crystal, space group, system, method, remark, result
hexagonal La2O3, P-3m1, "Bi incorporated on the La sublattice (BiLa), defect charge +2, O site with CN = 4, host d(O–La) = 2.37–2.45 Å", r²SCAN, -, "QTAIM charge of a single La atom 4.2 Å away from the defect centre 2.10 e; La Bader charge (mean of 2 atoms, 4.3 Å from defect centre) 2.10 e; QTAIM charge of a single O atom 5.7 Å away from the defect centre -1.35 e"
La at an Ta site in a-Ir45Ta55, -, arithmetic mean over sites, r²SCAN, a learned potential made the glass, "Bader effective charge of La, positive for electron loss 0.91 e; QTAIM atomic volume of La 18.5 Å3; atomic magnetic moment of La 0 Bohr magnetons; NN distance around La 2.72 Å"